First-principles data

[DFT (r2SCAN)] TaRh (#51), (1 0 0) face, 6.8 Å film: DOS within ~0.2 eV of E_F = 1.178 states/eV per atom
[vdW-DF-C09] Sn3GeS4Se4, sheet: electron affinity = 5.51 eV
[HLE17] Ca2Cu3AlGe4 (#115), germanium-site gallium (Ga_Ge) (site 2 of 3), 25% Ga: DOS within ~0.4 eV of E_F = 0.298 states/eV per atom
[DFT-PBEsol] Sr2Pd4Zn5 (Fmmm), In substituting for Zn (site 3 of 3), 1 in 15: DOS within ~0.4 eV of E_F = 0.375 states/eV per atom
[PET-OMAD-S (machine-learned potential)] AuCu8 (I4/mmm) (remark: without LO-TO splitting): highest optical phonon frequency at Γ = 232 cm-1
[DFT (r2SCAN)] Cr (Im-3m), Y substituting for Cr, 1 in 32: ΔE_sub = 3.99 eV
[EAM (force field)] MgTi2Pt2 (P4/mbm) (remark: doubtful: it relaxed to a cell whose proportions differ from the given one's by over 8%): min. optical phonon freq. at Γ (imag. as negative) = 15.47 cm-1
[DFT-PBEsol] CsCuF3 (#127), (1 0 1) face, 6.7 Å film (remark: doubtful): surface energy per unit area = 0.26 J/m²
[hybrid DFT (HSE06)] Ca2TeCl2 (P-3m1): calculated lowest direct band-gap energy E_dir = 4.054 eV
[r²SCAN+SOC] Ba3AlO5 (I4/mcm), Rb substituting for Ba (10-fold site), 1 in 24 (remark: doubtful: it includes the strain energy of another functional's geometry): ΔE_sub = 4.68 eV
[DFT (r2SCAN)] Mg5Pd6Sn (#10), (0 0 1) face, 13.2 Å film: DOS within ~0.2 eV of E_F = 0.382 states/eV per atom
[PET-OMAD-S (machine-learned potential)] Nb2MoSe6 (#12) (remark: doubtful: it includes the strain energy of another functional's geometry): ΔE_f = -0.77 eV/atom
[r²SCAN+SOC] MgY3O (#166): DOS within ~0.4 eV of E_F = 0.611 states/eV per atom
[DFT-PBEsol] HfZr3Ti4N4 (#6), nitrogen-site carbon (C_N) (next to 5 Ti and 1 Zr), 1 in 8: DOS within ~0.4 eV of E_F = 0.537 states/eV per atom
[Hartree-Fock] Zn3GaAlN4 (Cc), neutral Ga vacancy, 36-atom cell: net spin magnetisation per cell = 3 Bohr magnetons, largest atomic spin magnetic moment = 0.766 Bohr magnetons
[HISS] Ir4CuAlGa2 (#38): DOS within ~0.4 eV of E_F = 0.196 states/eV per atom